Q: What does hybrid DFT (HSE06) give for MoPt4 (I4/m) (remark: without LO-TO splitting)?
A: The maximum zone-center phonon frequency (no LO-TO splitting) is 177 1/cm.

Task: estimate the BEEF-vdW result for Pd$_3$Au (#139).
Answer: electronic density of states near the Fermi level (within about 0.2 eV) 1.720 states/eV per atom and mean Fermi speed 2.148 10⁵ m/s

Q: What does DFT (r2SCAN) give for SnCuNiMg (#216)?
A: The unit-cell edge length a is 6.207 Å, the mass density is 7.367 g/cm3 and the mean nearest-neighbour distance is 2.688 Å.

Task: estimate the hybrid DFT (HSE06) result for Mg$_4$Sr$_4$SiGe$_3$ (#6).
Answer: m$_e$* 0.36 mₑ

Q: What does hybrid DFT (HSE06) give for Pb$_3$Sn$_2$Se$_2$Te$_3$ (#160) (under uniaxial strain of -2.4% in the [1$\bar{1}$00] direction)?
A: The average volume per atom is 31.2 Å^3/atom.

Q: What does PBEsol+DMFT give for Mg3Zn3Y4Mn2 (I4/mmm)?
A: The largest long-lived d-shell local moment in the paramagnetic state is 3.460 Bohr magnetons and the largest instantaneous d-shell moment m$_{inst}$ is 3.580 Bohr magnetons.

Q: What does DFT-PBEsol give for Zn$_3$Mg$_2$O$_5$ (#160)?
A: The K$_0$ is 134 GPa.

Task: estimate the WC result for GaPd$_2$Ba (#166).
Answer: electronic density of states near the Fermi level (within about 0.2 eV) 0.480 states/eV per atom and mean Fermi speed 5.121 10⁵ m/s

Q: What does DFT-PBEsol give for Zn$_2$Rb$_3$KSe$_4$ (#8)?
A: The m$_e$* is 0.23 mₑ.

Task: estimate the DFT-PBEsol result for Ge2Si (I41/amd) (+2% biaxial strain in the (110) plane) (remark: doubtful: the gap is so narrow that the bands may be crossed or inverted).
Answer: computed VBM–CBM gap 0.13 eV

Q: What does DFT-PBEsol give for Al$_3$AsSb$_2$ (#186)?
A: The m$_e$* is 0.10 mₑ.

Q: What does WC+SOC give for Nb8AsP7 (Cmm2) (+1.6% biaxial strain in the (010) plane)?
A: The electronic density of states near the Fermi level (within about 0.4 eV) is 0.292 states/eV per atom.